Calculated properties

DFT (r2SCAN) predicts that neutral N_i in WRu3Si2 in P4/mmm (24-site supercell) has a largest shift of a host atom of 0.162 Å.

DFT (r2SCAN) predicts that neutral Sb_i in Sc5Sb4Se in Immm (30-site supercell) (remark: doubtful: the result may have an error that comes from the set-up or the analysis) has a largest shift of a host atom of 2.648 Å.

DFT (r2SCAN) gives a neutral Y interstitial in La2Y2O in P4/mmm (30-atom cell) a largest shift of a host atom of 0.553 Å.

DFT (r2SCAN) predicts that neutral N_i in Pt3In in C2/m (32-site supercell) has a largest shift of a host atom of 0.271 Å.

DFT (r2SCAN) gives neutral Ge_i in ordered Sn0.125Ge0.25Si0.625 in P3m1 (48-site supercell) a largest shift of a host atom of 2.659 Å.

DFT (r2SCAN) gives neutral C_i in Ca3Pd2Au in Cmmm (24-site supercell) a largest shift of a host atom of 0.203 Å.

hybrid DFT (HSE06) gives neutral Zn_i in ordered Cd0.625Zn0.375Se in P3m1 (48-site supercell) a largest shift of a host atom of 0.104 Å.

DFT (r2SCAN) predicts that a neutral Y interstitial in Y3RhAl3Sn2 in P31m (27-atom cell) has a largest shift of a host atom of 2.913 Å.

DFT (r2SCAN) predicts that neutral C_i in Y4SnBi2 in I-42d (28-site supercell) has a largest shift of a host atom of 0.629 Å.

DFT (r2SCAN) gives neutral O_i in Ta4CoAl in P4/mcc (24-site supercell) a largest shift of a host atom of 0.248 Å.

DFT (r2SCAN) gives a neutral Cr-on-Y antisite in Y2Cr2CSi2 in C2/m (28-atom cell) (remark: doubtful) a largest shift of a host atom of 0.083 Å.

DFT (r2SCAN) gives neutral C_i in BaLaPt8B2 in P6/mmm (36-site supercell) a largest shift of a host atom of 0.631 Å.

DFT (r2SCAN) gives neutral La_i in LaZr2NbO8 in I-4 (24-site supercell) a largest shift of a host atom of 0.706 Å.

DFT-PBEsol predicts that neutral C_i in CrNi7 in Fm-3m (32-site supercell) has a largest shift of a host atom of 0.136 Å.

DFT (r2SCAN) predicts that neutral H_i in ordered Sr4As0.5P2.5 in I-4 (28-site supercell) has a largest shift of a host atom of 0.124 Å.

DFT (r2SCAN) predicts that neutral Li_i in Ga3B2As5 in Imm2 (70-site supercell) has a largest shift of a host atom of 0.146 Å.

DFT (r2SCAN) gives neutral H_i in ordered In0.75Al0.25Sb in P-1 (32-site supercell) a largest shift of a host atom of 0.339 Å.

DFT-PBEsol predicts that neutral Sr_i in SrCu3O4 in P4/mmm (32-site supercell) has a largest shift of a host atom of 0.954 Å.

DFT (r2SCAN) predicts that neutral N_i in Ga7N2P3As2 in P1 (28-site supercell) has a largest shift of a host atom of 0.596 Å.

DFT (r2SCAN) predicts that neutral H_i in WMn2Pt9 in P4/mmm (24-site supercell) has a largest shift of a host atom of 0.092 Å.

DFT (r2SCAN) predicts that neutral Co_i in Co9B2Ge4 in I-42m (30-site supercell) has a largest shift of a host atom of 0.288 Å.

DFT (r2SCAN) predicts that neutral S_i in Y2CS in R-3m (28-site supercell) has a largest shift of a host atom of 1.154 Å.

DFT (r2SCAN) predicts that a neutral Li interstitial in Zr3Ni4Sb2As2 in Fmm2 (33-atom cell) has a largest shift of a host atom of 0.068 Å.

DFT (r2SCAN) gives neutral Sr_i in SrPdZnGe2 in I-4m2 (25-site supercell) a largest shift of a host atom of 2.874 Å.

DFT (r2SCAN) gives neutral B_i in Sr3Zn8Ga3 in C2/m (28-site supercell) a largest shift of a host atom of 1.864 Å.

DFT-PBEsol gives neutral H_i in UCo2Si2 in Fmmm (30-site supercell) a largest shift of a host atom of 0.071 Å.

DFT (r2SCAN) gives neutral H_i in monoclinic ferric niobate in P2/c (24-site supercell) a largest shift of a host atom of 0.205 Å.

DFT (r2SCAN) gives neutral F_i in Ba2La2CoTe2O12 in R-3 (38-site supercell) a largest shift of a host atom of 1.057 Å.

DFT (r2SCAN) gives a neutral P interstitial in Ga4Al4N7P in Cm (32-atom cell) a largest shift of a host atom of 0.981 Å.

DFT (r2SCAN) predicts that neutral He_i in ordered Mg0.625Zn0.375 in P6_3/mcm (32-site supercell) has a largest shift of a host atom of 0.218 Å.

DFT (r2SCAN) gives neutral Vac_O in Ca3CoMnO6 in R-3c (44-site supercell) a largest shift of a host atom of 0.158 Å.

hybrid DFT (HSE06) gives a neutral O interstitial in Cd2Zn6S5Te3 in P3m1 (48-atom cell) a largest shift of a host atom of 1.374 Å.